Simulation summary

Task: estimate the r²SCAN result for CuGePS in R3m.
Answer: formation energy -0.29 eV per atom

Task: estimate the r2SCAN with the gap of HSE06, with independent particles result for La3SbO7 in Cmcm.
Answer: highest principal long-wave refractive index 1.99 and energy of the single oscillator that stands for its dispersion 9.9 eV

Q: What does r²SCAN give for ZrIrGe in Pnma (wavelength: 633, thickness: 10)?
A: The least plasma energy over polarisations is 2.60 eV, the ratio of the second-greatest to the greatest of the three principal plasma energies is 0.81, the reflectance at 633 nm is 52 %, the plasmonic quality −ε1/ε2 at 633 nm is 0.00, the lightness L* is 75 and the redness a* is 2.

Task: estimate the r2SCAN+rVV10 result for the (111) face of Cu2SiSe3 in Cc (remark: may be polar).
Answer: surface energy 0.59 J/m²

Q: What does Meep, on r2SCAN give for A15 V3Ge?
A: The contrast of the mask's dense lines is 94.9 % and the mask's difference in best focus between two pitches is 6.7 nm.

Task: estimate the r2SCAN, from the optical spectrum result for Nb5Si4 in P41212.
Answer: plasma energy of the free electrons 2.68 eV

Task: estimate the r2SCAN+U result for the (42-1) face of monoclinic Gd2MoO6.
Answer: ionization potential 6.33 eV

Task: estimate the r2SCAN+rVV10 result for La3ScS6 in R-3.
Answer: theoretical least direct gap 2.86 eV

Q: What does r²SCAN give for MgV2TeO7 in P-1 (remark: the magnetic order is undecided)?
A: The net magnetic moment is 0.18 μB per atom.

Task: estimate the r²SCAN result for the (001) face of Cu2ZnSiTeS3 in Cm.
Answer: surface energy 0.42 J/m²

Q: What does r²SCAN give for Ra3RuO7 in P4/mbm (remark: the magnetic order is undecided)?
A: The net magnetic moment is 0.00 μB per atom.

Task: estimate the r2SCAN+rVV10 result for the (100) face of TiSnO4 in I41md.
Answer: surface energy 1.06 J/m²

Q: What does r²SCAN give for Hf2TaMn3 in P63/mmc?
A: The bulk modulus is 107 GPa.

Q: What does r²SCAN give for Tm6MnGe2S14 in P3 (remark: 4f moments left out; the magnetic order is undecided)?
A: The net magnetic moment is 0.22 μB per atom.

Q: What does r²SCAN give for the (10-14) surface of AgSbTe2 in R-3m?
A: The surface energy is 0.24 J/m².

Q: What does AMSET without the carriers' screening of phonons (r2SCAN's bands fitted to HSE06's, with spin-orbit coupling) give for Cu2MgSiTe4 in I-42m?
A: The mobility of electrons at 600 K by AMSET is 86 cm²/(V s), the Seebeck coefficient with 10¹⁹ electrons per cm³ at 600 K by AMSET is -329 μV/K, the mobility of electrons at 600 K by AMSET along the second-best axis is 97 cm²/(V s), the rate at which polar phonons scatter electrons in the pure crystal at 600 K is 39.2 per ps, the share of polar phonons in the pure crystal's scattering of electrons at 600 K is 83 % and the conductivity with 10¹⁹ electrons per cm³ at 600 K by AMSET is 91 S/cm.